Computed values

When PbGe4O9 (space group P321) is calculated with DFT-HSE06, the computed min. direct gap is 5.14 eV and the computed E_gap with SO coupling is 4.72 eV.